Simulation summary

When the reaction O-GaEt2* + N2H4 → O-GaEt(NHNH2)* + C2H6 (co-reactant's ligand exchange; following O-H* + GaEt3 → O-GaEt2* + C2H6; the grafted Ga is bonded to one O and one OH of the surface) on (101) surface of α-cristobalite SiO2 with 4.9 Q³ silanols per nm² (1.63 nm² cell) is calculated with r2SCAN+rVV10, the zero-point correction to the activation barrier (from the adsorbed state) is -0.12 eV, the zero-point correction to the transition-state energy (relative to the separated reactants) is -0.07 eV and the zero-point correction to the reaction energy (from the separated reactants to the separated products) is -0.04 eV.